C4H5IN2O (P-1) (-4.5% biaxial strain in the (010) plane, other dimensions held) was studied in N12, where its hole conductivity effective mass (directional harmonic mean) equals 2.654 m_e.

Cs$_2$NaYbCl$_6$ (Fm$\bar{3}$m) (+1.2% biaxial strain parallel to (001)) was studied in PBEsol (remark: doubtful), where its hole conductivity effective mass (directional harmonic mean) equals 1.754 m_e.

Within rVV10, CFN (Imm2) (pressurized to 3 GPa) is found to have a hole conductivity effective mass (directional harmonic mean) of 2.351 m_e.

C$_6$H$_9$N$_3$Te$_2$ (P2$_1$) was studied in LDA (remark: doubtful), where its hole conductivity effective mass (directional harmonic mean) equals 2.551 m_e.

KAlO2 (Pbca) (-0.8% biaxial strain in the (001) plane) was studied in r2SCAN (remark: doubtful), where its hole conductivity effective mass (directional harmonic mean) equals 3.562 m_e.

Within SCAN+rVV10, HfSnPtS$_6$ (P3m1) is found to have a hole conductivity effective mass (directional harmonic mean) of 1.415 m_e.

Within r2SCAN, barium dititanate (Pnma) (+1.5% (100) biaxial strain, out-of-plane dimension fixed) is found to have a hole conductivity effective mass (directional harmonic mean) of 7.842 m_e, an E$_{strain}$ of 5.163 meV atom⁻¹ and a mean in-plane stress (negative in compression) of 4.320 GPa.

BiAgSeTe (R$\bar{3}$m) was studied in BLYP (remark: doubtful), where its hole conductivity effective mass (directional harmonic mean) equals 0.448 m_e.

niobium(V) oxide (P$\bar{1}$) was studied in LMBJ (remark: doubtful), where its hole conductivity effective mass (directional harmonic mean) equals 1.329 m_e.

C$_4$H$_4$O$_2$ (P$\bar{1}$) (pressurized to 4 GPa) was studied in rVV10 (remark: doubtful), where its hole conductivity effective mass (directional harmonic mean) equals 2.126 m_e.

ordered MgW$_{0.5}$Mo$_{0.5}$N$_2$ (P$\bar{6}$m2) was studied in PBEsol, where its hole conductivity effective mass (directional harmonic mean) equals 0.389 m_e.

Within LDA, carbon dioxide (Pbcn) (pressurized to 3 GPa) is found to have a hole conductivity effective mass (directional harmonic mean) of 2.111 m_e.